DFT results

We ran r²SCAN on Pb2CdSnTe4 (space group P4mm) and found that its density of states within about 0.2 eV of the Fermi energy is 0.067 states/eV per atom. We ran SCAN+rVV10 on V3S5Se (space group Cm) and found that its density of states within about 0.2 eV of the Fermi energy is 0.484 states/eV per atom. When HfAuZn2 (space group F-43m) is calculated with HSE, the density of states within about 0.2 eV of the Fermi energy is 0.284 states/eV per atom and the Fermi-surface average of vF is 8.373 10⁵ m/s. We ran HISS on Nb3Mo3CuAl (space group Pmm2, orthorhombic) and found that its density of states within about 0.2 eV of the Fermi energy is 0.781 states/eV per atom. We ran PBEsol+SOC on PtCu (space group Pm-3m, cubic) and found that its density of states within about 0.2 eV of the Fermi energy is 1.159 states/eV per atom. When Fe3Al (space group Fm-3m, cubic) (under biaxial strain of -1% in the (001) plane) is calculated with HSE, the density of states within about 0.2 eV of the Fermi energy is 0.416 states/eV per atom, the spin polarisation near the Fermi level is -44.59 %, the maximum local spin moment is 3.115 μB, the strain energy is -5.034 meV per atom and the mean biaxial stress (tension positive) is 2.491 GPa. In experiments on unstrained Fe3Al (Fm-3m), the ordered moment is 2.2 μB (for Fe, Fe site with eight Fe neighbours). When CuSi2 (space group Fm-3m, cubic) is calculated with SCAN, the density of states within about 0.2 eV of the Fermi energy is 0.336 states/eV per atom and the Fermi-surface average of vF is 11.53 10⁵ m/s. When CoPtAl5 (space group Cm, monoclinic) (in the CoNiAl5 lattice) is calculated with HSE, the density of states within about 0.2 eV of the Fermi energy is 0.247 states/eV per atom. We ran r²SCAN on MgScIrNi (space group F-43m, cubic) (in the MgScIrRh lattice) and found that its density of states within about 0.2 eV of the Fermi energy is 0.330 states/eV per atom, its Fermi-surface average of vF is 4.855 10⁵ m/s, its spin polarisation near the Fermi level is 7.39 % and its maximum local spin moment is 0.378 μB. When Sc2HfTaO (space group P4/mmm, tetragonal) is calculated with HSE, the density of states within about 0.2 eV of the Fermi energy is 0.762 states/eV per atom. We ran GGA-PBEsol on Co2FeGa (space group P4/mmm) (on the lattice of Co2FeAl) and found that its density of states within about 0.2 eV of the Fermi energy is 0.448 states/eV per atom, its Fermi-surface average of vF is 3.711 10⁵ m/s, its spin polarisation near the Fermi level is 16.24 % and its maximum local spin moment is 2.752 μB. We ran GGA-PBEsol on ZrGaAl2 (space group I4/mmm, tetragonal) and found that its density of states within about 0.2 eV of the Fermi energy is 0.310 states/eV per atom and its Fermi-surface average of vF is 6.668 10⁵ m/s. When TiPdZnAl (space group F-43m, cubic) is calculated with rev-vdW-DF2, the density of states within about 0.2 eV of the Fermi energy is 0.515 states/eV per atom and the Fermi-surface average of vF is 3.922 10⁵ m/s. We ran HSE on Zn3Ag (space group P-6m2, hexagonal) (remark: doubtful) and found that its density of states within about 0.2 eV of the Fermi energy is 0.170 states/eV per atom and its Fermi-surface average of vF is 12.10 10⁵ m/s. We ran SOGGA on Ti5Ru (space group Cmmm, orthorhombic) and found that its density of states within about 0.2 eV of the Fermi energy is 1.260 states/eV per atom. We ran AM05+SOC on TiBiTe2 (space group P-6m2, hexagonal) and found that its density of states within about 0.2 eV of the Fermi energy is 0.766 states/eV per atom, its maximum local spin moment is 0.225 μB and its magnitude of the largest atomic orbital magnetic moment is 0.012 μB.